First-principles data

Si(100)-(2×1) surface with all dimers doubly occupied by F (one per dimer atom), recoil ejection of F from the surface, kick along the outward normal to the F atom, which has 1 F-Si bond to the surface and is outermost, 1.18 nm² cell at 0 K
functional: r2SCAN molecular dynamics
remark: this method missed its lab check on differences between elements' cohesive energies; from the kinematics of one elastic head-on hit from behind, so not a sputtering threshold
minimum He ion energy to give the threshold recoil: 11.8 eV
minimum Ne ion energy to give the threshold recoil: 6.79 eV
minimum Ar ion energy to give the threshold recoil: 7.76 eV
minimum Kr ion energy to give the threshold recoil: 11.3 eV
minimum Xe ion energy to give the threshold recoil: 15.4 eV
minimum electron energy to give the threshold recoil: 55.7 keV